SevenNet-0 (machine-learned potential) run on TiPtAu (I4mm) finished: formation energy = -0.71 eV/atom
MACE-MPA-0 (machine-learned potential) run on RhCo2Pt2 (C2/m) finished: shear modulus (Hill average) = 103.5 GPa, Young's modulus (Hill average) = 271.0 GPa, Poisson's ratio (Hill average) = 0.309, longitudinal speed of sound in a polycrystal = 5.042 km/s, transverse speed of sound in a polycrystal = 2.650 km/s, elastic Debye temperature = 368.1 K
GGA-PBEsol run on Zr3VC3N (R3m) finished: bulk modulus = 258 GPa
LDA run on Cd2Mg2SeTe3 (P3m1) finished: calculated band gap = 0.93 eV
GGA-PBEsol run on Y6OsO12 (R-3) finished: density of states within about 0.4 eV of the Fermi level = 0.219 states/eV per atom, spin polarisation near the Fermi level = 90.37 %, largest spin moment on one atom = 1.336 μB
GGA-PBEsol run on Sc2FeCo3 (R-3m), -0.8% biaxial strain in the (0001) plane finished: lattice constant a = 4.835 Å, density = 6.919 g/cm³, mean distance to the nearest neighbour = 2.498 Å, shortest distance from Fe to its first shell of neighbours = 2.367 Å, longest distance from Fe to its first shell of neighbours = 2.367 Å
r²SCAN run on CrPt (Pmma) (remark: not the ground state; doubtful) finished: density = 15.49 g/cm³, mean distance to the nearest neighbour = 2.598 Å, lattice constant a = 4.242 Å, lattice constant b = 2.639 Å, lattice constant c = 4.732 Å, mean distance from the Cr site to its 12 nearest neighbours = 2.647 Å
r²SCAN run on Ga2SnTe (I-42d) (remark: doubtful: the gap is so narrow that the bands may be inverted) finished: mean electron effective mass = 0.02 m_e
LDA run on B2 IrAl (Pm-3m), under uniaxial strain of +3% in the [110] direction (remark: doubtful) finished: density of states within about 0.2 eV of the Fermi level = 0.396 states/eV per atom
PBEsol+U run on Ir2BiAsS2 (P2_1) finished: calculated band gap = 0.86 eV
rSCAN run on Cu3Ni2 (P-3m1) finished: density of states within about 0.2 eV of the Fermi level = 1.027 states/eV per atom
TM run on WCo4NiSi9 (R3m), under uniaxial strain of -3.6% in the [1-100] direction finished: density of states within about 0.4 eV of the Fermi level = 0.339 states/eV per atom